Simulation summary

We ran DFT (PBEsol) on CsKPdCl4 (space group Pmmm) (remark: doubtful) and found that its electron effective mass is 1.22 electron masses.
When FeSi2 (space group Fm-3m) (+3.6% biaxial strain in the (001) plane) is calculated with WC, the lowest optical phonon at the zone centre (negative if imaginary) is 270.1 cm⁻¹.
We ran DFT (LDA) on In₂MgSeS₃ (space group P1, triclinic) and found that its electron effective mass is 0.18 electron masses.
When Al₃Fe₂Mn (space group P4/mmm, tetragonal) is calculated with DFT (PBEsol), the volume is 11.8 Å³ per atom.
We ran hybrid DFT (HSE06) on CuCdLa₂ (space group Amm2, orthorhombic) and found that its computed band gap is 0.00 eV.
We ran OFR2 on Ga₄AlN₅ (space group I4/m, tetragonal) and found that its computed smallest direct gap is 1.515 eV. Experimentally, Al0.2Ga0.8N (alloy, P63mc) has an optical gap of 3.88 eV (film, n-type, on sapphire, from transmission cut-off near 320 nm, nominal composition, optical transmission).
When GeSeH₂ (space group Cm, monoclinic) is calculated with r²SCAN+rVV10, the volume is 21.0 Å³ per atom.
We ran BLYP on CdKP (space group P4/nmm, tetragonal) and found that its computed band gap is 0.50 eV.